[PBEsol+DMFT at 1200 K, paramagnetic] MnV2O4 [I41/a], double counting: following, kelvin: 1200: charge gap of the paramagnetic DMFT solution = 0.5 eV, largest persistent on-site moment along one axis in the paramagnetic DMFT solution = 4.8 μB, largest DMFT instantaneous local moment m_inst along the spin quantisation axis = 4.84 μB
[r²SCAN] Ti3Mn3BP2 [P-62m, no. 189], no spin: shear modulus G = 161 GPa, modulus of elasticity in tension = 391 GPa
[PBE+U] La2CoIrO6 [P21/c]: maximum on-site magnetic moment = 2.51 μB, volume magnetization μ_0M = 0.18 T, absolute value of the spin polarization at E_F = 93 %, magnetic energy difference ΔE = E_other − E_FM (lowest-energy other order) = 7 meV per magnetic atom
[r²SCAN] PdIrSe2 [P4_2/m, no. 84]: B_0 = 115 GPa
[r²SCAN] Mg2WTe2Cl4 [R3m]: net magnetization = 0.00 μ_B/atom
[r²SCAN] LiSrSb [F-43m, no. 216]: net magnetization = 0.00 μ_B/atom
[r2SCAN+rVV10] RbMn2ScTe4 [Fmm2, no. 42]: maximum on-site magnetic moment = 4.33 μB, volume magnetization μ_0M = 0.00 T, magnetic energy difference ΔE = E_other − E_FM (lowest-energy other order) = -57 meV per magnetic atom
[PBE] GdO [Fm-3m, no. 225]: D_calc = 9.75 g/cc, E_compound − E_competing phases = 85 meV per atom, cohesive energy = 6.20 eV per atom, Fermi-level density of states = 0.56 per eV per atom
[r2SCAN+rVV10] RbMn4As3 [P4/mmm, no. 123]: formation energy per atom = -0.56 eV per atom
[HSE06] LiBa4AsSe3 [P3m1]: theoretical energy gap = 1.82 eV
[r²SCAN] Na3Bi2(PO4)3 [P6_3/m, no. 176]: net magnetization = 0.00 μ_B/atom
[r2SCAN+rVV10] Mn3Sb2S6 [C2]: net magnetization = 0.00 μ_B/atom